[HSE06] cubic In2O3, Be_In center, most stable geometry for each charge state (remark: not checked against measurements): lowest principal elastic dipole moment at charge -1 and EF = Ev (positive sign: defect expands the lattice) = -11.4 eV, middle of the three eigenvalues of the elastic dipole P, charge state q = -1, Fermi level pinned at the VBM, P > 0 for expansion = -5.7 eV, largest principal elastic dipole component, q = -1, Fermi level referenced to and set at the VBM (positive sign for lattice dilation) = -1.1 eV
[HSE06 on r²SCAN geometries] underdense amorphous InGaZnO4 of density 5.53 g/cm³, Zn atom (neighbours O at 1.82, 1.84 and 2.01 Å; nearest metal Zn at 2.90 Å; 2.44 Å from the defect) at an O vacancy (charge +2; the missing O was bonded to 2 Ga and 2 Zn; nearest metals Zn at 2.1 Å, Ga at 2.3 Å, Ga at 2.4 Å, Zn at 2.4 Å and Ga at 2.9 Å) (remark: such values missed their lab check; a learned potential made the glass; the sign means little, as η is near 1): QCC C_Q for Zn-67 = 51.1 MHz, EFG asymmetry parameter η = 0.95
[r²SCAN with HSE06 band edges] CuAu-I Ga0.5Al0.5As, Y_Al center, ordered alloy, at the chemical-potential limit that minimizes the defect formation energy, μ_Y = -3.64 eV and μ_Al = -1.25 eV referenced to the elements (remark: not checked against measurements): E_f(q = 0, EF = E_VBM) = 2.26 eV, E_f(q = -2, EF = E_VBM) = 6.84 eV, formation energy with the Fermi level at midgap = 2.26 eV
[HSE06 on r²SCAN geometries] In-Ga-O in the amorphous phase (In:Ga at. ratio 1:5), Ga atom (bonded to 5 O; to 6 O without the defect; 2.26 Å from the defect) at an O vacancy (charge 0; the missing O was bonded to 4 Ga; nearest metals Ga at 1.3 Å, Ga at 1.6 Å, Ga at 2.3 Å, Ga at 2.3 Å and Ga at 3.4 Å) (remark: such values missed their lab check; a learned potential made the glass): ⁷¹Ga C_Q = 20.7 MHz
[LAK on r²SCAN geometries] hexagonal SiC (4H, P6₃mc) with 1.0×10²¹ P atoms/cm³ occupying 2.08% of the Si positions, neutral dopant in a periodic supercell, quasi-cubic site with 4 C neighbors, undoped r2SCAN lattice parameters, 3m site symmetry, without SOC (remark: not checked against measurements; another form is close in energy, and other methods may prefer it): change in energy on doping of the lowest level arising from the conduction band edge splitting = -0.105 eV, unfolding weight of the lowest-energy CBM sublevel = 32 %, dopant-induced shift of the second-lowest CBM sublevel = -0.055 eV, spectral weight of the second-lowest level formed by splitting of the conduction band edge Ec = 61 %
[RPBE] Ir ad-cluster of 5 atoms on Ag(111), lowest-lying isomer found, unreacted with the support (remark: the same calculation in r2SCAN+rVV10 missed its lab check; rests on an intact structure that is metastable against reacting with the surface): −E_form per atom of the adsorbed cluster, relative to isolated adatoms (positive = stable) = 1.88 eV, adatom detachment energy (one atom, final state an isolated adatom) = 2.32 eV, excess energy per atom relative to the bulk metal = 2.05 eV, Eb/n relative to isolated gas-phase atoms (positive = bound) = 4.47 eV, E_3 + E_2 − EN (adsorbed clusters, N the total number of atoms) = 3.16 eV
[rev-vdW-DF2] SiF adsorbed on the (010) surface of NiSi with mixed Ni/Si termination (lattice parameters b < a < c): shortest Si–Ni bond length between adsorbate and surface = 2.27 Å, shortest bond between an Si atom of the adsorbate and an Si atom of the surface = 2.40 Å, intramolecular F–Si bond length of the adsorbed species = 1.62 Å
[a mean-field microkinetic model on RPBE//rev-vdW-DF2 (worse than guessing on published processes)] thermal ALD of RuAl on Al-terminated RuAl(100) from RuO4, then Al(CH3)2Cl, then H2, doses: 10 Pa for 2 s then 100 Pa for 10 s then 100 Pa for 10 s, with 5 s purges (remark: this model missed its lab check; saturation is unsure, as dense layers rebuild the surface; no growth of RuAl, with solid Al2O3 favoured; that may be false, as this functional puts deposition too far uphill; the co-reactant alone keeps depositing its own metal; not yet steady): net areal density of Al atoms added per cycle at 300 °C = -0.033 atoms/nm², net areal density of Ru atoms added per cycle at 300 °C = 0.00 atoms/nm²
[rev-vdW-DF2] Ru(CH2CHCHCH2)(PhEt) adsorbed on Ru(0001) precovered with 7.5 NH per nm², 1.59 nm² cell, PhEt: ethylbenzene (remark: this method missed its lab check on clean surfaces): E_ads (negative if bound) = -1.09 eV, E_ads − E_ads(clean surface), positive if weaker = 2.29 eV
[PBE0-D3(BJ)//ωB97X-D3(BJ)] gas-phase dissociative electron attachment e⁻ + MgCl(OtBu) → Mg(OtBu) + Cl⁻ (remark: not checked against measurements): thermodynamic threshold energy at 0 K = 1.13 eV
[HSE06 on r²SCAN geometries] In-Ga-Zn oxide (amorphous, 1:3:6 metal atomic ratio), Zn atom (bonded to 4 O; 2.96 Å from the defect) at an O vacancy (charge +2; the missing O was bonded to 1 Ga and 3 Zn; nearest metals Zn at 1.9 Å, Zn at 2.4 Å, Ga at 2.8 Å, Zn at 3.0 Å and Zn at 3.1 Å) (remark: such values missed their lab check; a learned potential made the glass): QCC C_Q for Zn-67 = 33.5 MHz
[r²SCAN+rVV10//rev-vdW-DF2] NHN* dissociation to N2* + H* over ε-TaN(10-11) with N termination (remark: not checked against measurements): ΔrE for separately adsorbed species = -0.34 eV